Calculated properties

Ta5W3 (space group P4/mmm); DFT (PBEsol); phonon-limited resistivity at 300 K 9.4 μΩ cm
Y$_2$CuZnAs$_2$O$_2$ (space group P$\bar{4}$m2, no. 115), ε$_{biax}$ = +2.4% in the (110) plane, all other strains zero; DFT (PBEsol); lowest optical phonon at the zone centre (negative if imaginary) 43.83 cm⁻¹
SrSeF$_6$ (space group C2/m, no. 12); r2SCAN meta-GGA; static dielectric constant 18.6
CrNi2Pd (space group P4/mmm); DFT (PBEsol); elastic constant C12 168.7 GPa; elastic constant C13 165.9 GPa; elastic constant C33 293.9 GPa; elastic constant C44 148.1 GPa; largest spin moment on one atom 2.325 μB; Poisson's ratio (Hill average) 0.286